compound; case; functional; remark; thermochemical reaction threshold ΔE(0 K) [eV]
the gas-phase dissociative electron attachment e⁻ + InMe2(hfac) → InMe2 + hfac⁻; hfac: hexafluoroacetylacetonato; B2GP-PLYP-D3(BJ)//ωB97X-D3(BJ); not checked against measurements; 0.47